Calculated properties

formula & system & theory & remark & binding energy (positive if bound) relative to interstitial H 2.1 Å into the amorphous SiO2 (Fermi level at mid-gap of 4H-SiC) [eV] & binding energy (positive if bound) relative to interstitial H 2.1 Å into the amorphous SiO2 (Fermi level at the CBM of 4H-SiC) [eV] \\
\hline
an O vacancy with added H near the interface of SiO2 on 4H-SiC(11-20) & 0.6 Å into the amorphous SiO2 from interface 1 & r2SCAN meta-GGA & one site in one model; the passivant doesn't stay bonded at the defect; involves a charge that breaks a bond of the interface's own; not checked against measurements & -0.30 & 0.05 \\